{"compound": "Cs₂PtTeO₆", "space_group": "P3̄m1, trigonal", "method": "r2SCAN", "average volume per atom [Å³/atom]": 19.5}
{"compound": "Hg₄SnTe₄Se", "space_group": "Cm, monoclinic", "method": "PBEsol", "average volume per atom [Å³/atom]": 33.8}